Q: What does PBE give for 4H-silicon carbide (-2.4% biaxial strain in the (0001) plane, other dimensions held)?
A: The energy relative to the unstrained cell is 23.73 meV/atom and the mean in-plane stress, positive in tension is -15.79 GPa.

Task: estimate the MACE-MPA-0+D3(BJ) (machine-learned potential) result for orthorhombic potassium bismuth sulfide (No. 74).
Answer: energy relative to the R-3m order 117.1 meV/atom